Simulation summary

When tetragonal NaBiF2Br2 in #99 is calculated with PBE0, the calculated smallest direct gap is 3.179 eV.

When hexagonal B2NP in #187 is calculated with HSE06, the calculated smallest direct gap is 0.765 eV.